Al on In's site in bixbyite In2O3 (Ia-3) (charge 0, on the In site with 6 O at 2.18 Å) was studied in r2SCAN meta-GGA (remark: such values missed their lab check, which had only other elements), where its initial-state In 3d binding-energy shift from the perfect crystal (mean over 6 atoms 3.3 Å from the defect's centre) equals 0.03 eV, its initial-state In 3d binding-energy shift from the perfect crystal (mean over 3 atoms 3.8 Å from the defect's centre) equals 0.02 eV and its initial-state In 3d binding-energy shift from the perfect crystal (one atom 5.1 Å from the defect's centre) equals 0.04 eV.